Calculated properties

With revPBE, we obtain for fluorite-type PtGa₂ a density of states within about 0.2 eV of the Fermi energy of 0.431 states/eV per atom, a Fermi-surface average of vF of 9.554 10⁵ m/s, a GH of 20.64 GPa, a Hill-averaged Young's modulus of 58.03 GPa, a second-order elastic constant C11 of 124.2 GPa and a second-order elastic constant C12 of 91.67 GPa.
With DFT-LDA, we obtain for ZrVSi₂ (P4/mmm) a density of states within about 0.2 eV of the Fermi energy of 0.743 states/eV per atom and a Fermi-surface average of vF of 2.941 10⁵ m/s.
With LDA (VWN), we obtain for fluorite-type AuGa₂ (biaxially strained by +3% in the (001) plane) a density of states within about 0.2 eV of the Fermi energy of 0.322 states/eV per atom and a Fermi-surface average of vF of 10.86 10⁵ m/s.
Calculations on hexagonal close-packed ruthenium (P = 9 GPa) with WC yield a density of states within about 0.2 eV of the Fermi energy of 0.738 states/eV per atom and a Fermi-surface average of vF of 7.241 10⁵ m/s.
With DFT (PBE), we obtain for D022 tantalum trialuminide (I4/mmm) a density of states within about 0.2 eV of the Fermi energy of 0.157 states/eV per atom and a Fermi-surface average of vF of 3.496 10⁵ m/s.
Calculations on Zr₂MoN (P6₃/mmc) with DFT-LDA yield a density of states within about 0.2 eV of the Fermi energy of 1.067 states/eV per atom.
Calculations on AuCu3-type lanthanum tristannide with DFT (PBE) (remark: doubtful) yield a density of states within about 0.2 eV of the Fermi energy of 0.610 states/eV per atom and a Fermi-surface average of vF of 6.018 10⁵ m/s.
Calculations on hcp magnesium with DFT (PBE) yield a density of states within about 0.2 eV of the Fermi energy of 0.430 states/eV per atom and a Fermi-surface average of vF of 9.420 10⁵ m/s.
With DFT (PBE), we obtain for CsCl-type MgPd (Pm-3m) a density of states within about 0.2 eV of the Fermi energy of 0.448 states/eV per atom, a Fermi-surface average of vF of 7.878 10⁵ m/s, an isotropically averaged Drude plasma energy of 7.630 eV and a (ρλ)_avg over directions of 7.999 10⁻¹⁶ Ω m².
Calculations on bct indium (+4.5% shear deformation between [001] and [100]) with r2SCAN meta-GGA yield a density of states within about 0.2 eV of the Fermi energy of 0.420 states/eV per atom, a Fermi-surface average of vF of 15.56 10⁵ m/s, a strain energy Es of 1.224 meV/atom and a shear stress σs of 0.357 GPa.
With vdW-DF2, we obtain for Heusler ScPd2Al (Fm-3m) a density of states within about 0.2 eV of the Fermi energy of 0.550 states/eV per atom and a Fermi-surface average of vF of 5.994 10⁵ m/s.
With r2SCAN meta-GGA, we obtain for ScCu2Si2 (I4/mmm) a density of states within about 0.2 eV of the Fermi energy of 0.206 states/eV per atom.
Calculations on Nb3Au (Pm-3n) with r2SCAN meta-GGA yield a density of states within about 0.2 eV of the Fermi energy of 1.403 states/eV per atom.
Calculations on B2 VRu (Pm-3m) with DFT (PBEsol) yield a density of states within about 0.2 eV of the Fermi energy of 1.530 states/eV per atom, a Fermi-surface average of vF of 3.141 10⁵ m/s, an isotropically averaged Drude plasma energy of 6.059 eV and a (ρλ)_avg over directions of 5.035 10⁻¹⁶ Ω m².
With DFT (PBEsol), we obtain for NaPb3 (Pm-3m) a density of states within about 0.2 eV of the Fermi energy of 0.505 states/eV per atom, a GH of 13.35 GPa, a Hill-averaged Young's modulus of 35.91 GPa, a second-order elastic constant C11 of 50.69 GPa, a second-order elastic constant C12 of 32.72 GPa and a second-order elastic constant C44 of 17.40 GPa.
Calculations on ScRu (Pm-3m) (keeping the ScAg lattice) with DFT (PBEsol) yield a density of states within about 0.2 eV of the Fermi energy of 1.193 states/eV per atom and a Fermi-surface average of vF of 4.339 10⁵ m/s.